Simulation summary

## amorphous Ga-Zn oxide (Ga:Zn = 2:1), O atom (bonded to 3 Ga at 1.85 to 2.20 Å), defect-free, quenched sample 2
LAK on r2SCAN geometries results
remark: such values missed their lab check; a learned potential made the glass
C_Q (e²qQ/h) of ¹⁷O: 4.32 MHz

## 6-atom nickel nucleus on the clean α-Al2O3(0001) surface, lowest form found, unreacted with the surface
HSE06+D3(BJ)//r2SCAN+rVV10 results
remark: the same calculation in r2SCAN+rVV10 missed its lab check; the flat form isn't level
cluster binding energy per atom vs. separated adatoms on the surface (positive = bound): 1.04 eV
binding energy per atom relative to free atoms (positive = bound): 2.80 eV
fragmentation energy into adsorbed clusters of 4 and 2 atoms: 2.06 eV

## antipolar Pbca phase of Hf0.5Zr0.5O2 with 3.12% of the cations replaced by Y, another 3.12% by Ga and 1.56% of the O atoms removed for charge compensation, stress-free, one quasi-random Hf15Zr15YGaO63 cell
GGA-PBEsol results
remark: not checked against measurements
energy referenced to the polar Pca21 structure: -12.1 meV per formula unit

## amorphous SiO2 with 4.1×10¹⁴ OH/cm², reaction O-H* + WF6 → O-WF5* + HF, 1.45 nm² cell
optB88-vdW//r2SCAN+rVV10 results
remark: not checked against measurements; one patch of a glass that a learned potential made; the slab has a lower form
reaction energy from the separated reactants to the adsorbed products: 0.07 eV
overall reaction energy, separated reactants to separated products: 0.09 eV
desorption energy E_des of the gas-phase product: 0.03 eV

## elementary step CH3CHNCH3* → CH3CNCH3* + H* on the Ru/Si-terminated (110) surface of RuSi in the CsCl structure type
optB88-vdW//rev-vdW-DF2 results
remark: the same calculation in rev-vdW-DF2 missed its lab check
activation barrier relative to the adsorbed reactant: 0.55 eV
TS energy vs. gas-phase reactant: -0.57 eV

## hydroxylated m-ZrO2(-111) slab carrying 4.5 bridging OH per nm², reaction C4H10O3P* + H2O → BuPO3H2 + OH* at a full inhibitor layer of butylphosphonic acid (bound by BuPO3H2 + OH* → PC4H10O3* + H2O; 4.5 per nm²), 1.33 nm² cell, gas at 10 Pa
transition-state theory on optB88-vdW//r2SCAN+rVV10 results
remark: r2SCAN+rVV10 missed its lab check on layers' densities and losses; a higher saddle may lie on the way; the reference surface relaxed to a lower form
Arrhenius parameter E_a for the rate constant from the adsorbed state at 250 °C: 0.69 eV
log10 of the first-order rate constant for reaction of the adsorbed species, in s⁻¹, at 250 °C: 5.3
log10(k_rev/s⁻¹) at 250 °C: 13.0
log10 of the reaction probability per surface collision at 250 °C: -13.8

## gas-phase dissociation SiHMeCl2⁺ → SiMeCl2 + H⁺
ωB97M-V//ωB97X-D3(BJ) results
remark: not checked against measurements
0 K dissociation energy: 6.85 eV

## Au_5 on NH-terminated TiN(111), NH filling every site of the next N layer, unreacted with the surface
RPBE results
remark: the same calculation in r2SCAN+rVV10 missed its lab check; a larger cell may hold a lower, longer shape; an idealized termination
energy of the heaped or upright form less the flat-lying form: 0.79 eV